According to r2SCAN+U, Fe4Ti2O9 (C2/c) has a bulk elastic modulus of 188 GPa.